First-principles data

Formula	Space group	System	Theory	Result
HfNI	P4/nmm	on the lattice of ThNI	GGA-PBEsol	calculated energy gap 0.9 eV
Sn3CdTeSSe2	Amm2	-	HSE	DOS within ~0.2 eV of EF 0.059 states/eV per atom
AlGaPSb	Pmc2_1	-	r²SCAN	calculated smallest direct gap 0.592 eV
Ir2FeCr5N2	I4/mmm	-	HSE	magnetization M 2.2 μB/atom